Simulation summary

Formula	Symmetry	System	Functional	Result
Hf2MnRh	P4/mmm	+1.6% uniaxial strain along [110], other dimensions held	HSE06	density of electronic states g(E) within roughly 0.2 eV on either side of the Fermi level 0.228 states/eV per atom; strain energy per atom 4.005 meV atom⁻¹; axial stress under uniaxial loading (tensile positive) 4.858 GPa
Mo₃NbW	No. 160	-	vdW-DF-cx	density of electronic states g(E) within roughly 0.2 eV on either side of the Fermi level 0.443 states/eV per atom
MoHfTa₂P₄	No. 156	in the Ta₂NbMoP₄ lattice	LDA	density of electronic states g(E) within roughly 0.2 eV on either side of the Fermi level 0.276 states/eV per atom
Al₂TlCo₃	No. 123	-	LDA	density of electronic states g(E) within roughly 0.2 eV on either side of the Fermi level 0.490 states/eV per atom; polycrystalline shear modulus in the Voigt-Reuss-Hill approximation 90.32 GPa; Young's modulus E in the Hill approximation 232.7 GPa; elastic stiffness c11 309.2 GPa; elastic stiffness c12 115.3 GPa; elastic stiffness c13 133.9 GPa